We ran r2SCAN on Al₂Fe₃W (space group Cmmm, No. 65) and found that its bulk modulus is 176 GPa.

We ran r2SCAN on CuPd₄₈P₁₅ (space group Cm, No. 8) (spin-paired calculation) and found that its density is 9.98 g/cm³, its cohesive energy is 4.41 eV/atom and its states at Fermi level is 0.317 per eV per atom.

When InMg₂SbN₄ (space group Pmn2₁, No. 31) is calculated with r2SCAN, the density is 5.09 g/cm³, the energy above competing phases is 7 meV/atom and the cohesive energy is 3.89 eV/atom.

When Fᵢ in Ta₅Ge₃ (space group I4/mcm, No. 140) is calculated with r2SCAN, the binding energy of one added F atom is 0.75 eV, the volume that one added F atom takes up is 11.7 Å³ and the change of the cell's net moment with one F atom added is 0.00 μB.

We ran RPBE on the (100) surface of Ag4ZnGa (space group Pnma) and found that its surface energy is 0.65 J/m2.

When the Al₂Ru₃Ge(112̄0) surface (space group P3̄m1, No. 164) is calculated with r2SCAN, the surface energy is 2.17 J/m2.

When BiGeTe₃ (space group P3̄1m, No. 162) is calculated with vdW-DF-cx, the magnetic moment is 0.00 μB/atom.

We ran r2SCAN+U on the (201) surface of Ni2GaO2(BO3) (space group Pbam) and found that its surface energy is 1.19 J/m2.

When RuIr3O8 (space group Immm) is calculated with r2SCAN, the shear modulus is 108 GPa and the Young's modulus is 287 GPa.

When GaRbSe₃ (space group P2₁/c, No. 14) is calculated with r2SCAN+rVV10, the elongation of the equilibrium shape is 2.47, the flatness of the equilibrium shape is 1.11, the share of the equilibrium shape on its main form of face is 44 %, the mean surface energy of the equilibrium shape is 0.24 J/m², the formation energy of a 5 nm particle is -0.822 eV per atom and the sphericity of the equilibrium shape is 0.822.

When Ga₂Cu₂SeS₃ (space group C2, No. 5) is calculated with r2SCAN+rVV10, the magnetic moment is 0.00 μB/atom.

We ran r2SCAN+rVV10 on ZrGaSe (space group P4/nmm, No. 129) and found that its bulk modulus is 111 GPa.

We ran r2SCAN on Ca₃La₃B₅O₁₅ (space group P6₃mc, No. 186) and found that its flatness of the equilibrium shape is 1.05.

When MoCa₂N₃ (space group C2/c, No. 15) is calculated with r2SCAN, the volume is 14.5 Å³/atom.

We ran RPBE against the same mixture relaxed again on GaAuAg₃ (space group Pnma, No. 62) (compare: mixture) and found that its energy in RPBE above the mixture of its competing phases is 38 meV per atom.

We ran r2SCAN on Rb₂MgWO₁₀As₂ (space group P1, No. 1) and found that its volume is 15.7 Å³/atom.